isolated P⁰–Os⁰ atom pair, lowest electronic state found, relative to the separate atoms / scalar-relativistic Hartree-Fock (remark: not checked against measurements; lacks spin-orbit coupling, which matters here) / interaction energy (0.9 Å apart): 199.9 eV / interaction energy (1 Å apart): 125.6 eV / interaction energy (1.1 Å apart): 79.19 eV / interaction energy (1.2 Å apart): 50.42 eV / interaction energy (1.3 Å apart): 31.98 eV / interaction energy (1.4 Å apart): 19.56 eV